Simulation summary

amorphous indium gallium oxide with an atomic In:Ga ratio of 1:5, O vacancy holding one H (charge 0; as H on metal; the missing O was bonded to 3 Ga; nearest metals Ga at 1.7 Å, Ga at 1.9 Å, Ga at 2.2 Å, In at 3.1 Å and Ga at 3.4 Å)
functional: HSE06
remark: not checked against measurements; a learned potential made the glass
energy with respect to the mean of the two adjacent charge states (positive means this state is never stable): 1.10 eV